Calculated properties

Compound & Space group & Case & Theory & Remark & Result & observed \\
\hline
rhombohedral CoGeLa2 & No. 160 & on the lattice of La2CoSi & GGA-PBEsol & without LO-TO splitting & highest zone-center phonon frequency 276 cm-1 & - \\
cubic IrMnTe & No. 216 & - & optB88-vdW & - & lowest optical phonon at the zone centre (negative if imaginary) 151.8 cm⁻¹ & - \\
orthorhombic BiTeZn & No. 31 & - & GGA-PBEsol & without LO-TO splitting & highest zone-center phonon frequency 148 cm-1 & - \\
GeSi7 & P3m1 & -1.5% biaxial strain in the (10-10) plane, other dimensions held & HSE & - & calculated smallest direct gap 1.500 eV & - \\
trigonal CuLaMgP2 & No. 156 & - & r²SCAN & - & hole mass (harmonic mean over directions) 0.422 m_e & - \\
orthorhombic AlInPSb & No. 17 & - & r²SCAN & - & mean electron effective mass 0.13 m_e & - \\
trigonal In3Pd2 & No. 164 & - & HSE03 & - & density of states within about 0.2 eV of the Fermi level 0.246 states/eV per atom & - \\
tetragonal Hg5Se7Zn2 & No. 119 & - & Stillinger-Weber (force field) & - & bulk modulus 55 GPa & - \\
tetragonal Al3Fe2Mn & No. 123 & at 4 GPa & r²SCAN & - & net magnetic moment 0.58 μB/atom & - \\
rhombohedral GeSb2Se4 & No. 166 & - & LDA & - & volume 24.3 Å³/atom & - \\
tetragonal AlP & No. 136 & +1% biaxial strain in the (100) plane & HSE & - & calculated band gap 2.44 eV & unstrained AlP (zincblende, F-43m): band gap 2.45 eV (298 K, indirect) \\
monoclinic CaO6V2 & No. 12 & - & r2SCAN+D3(BJ)-ATM & - & calculated smallest direct gap 3.236 eV & - \\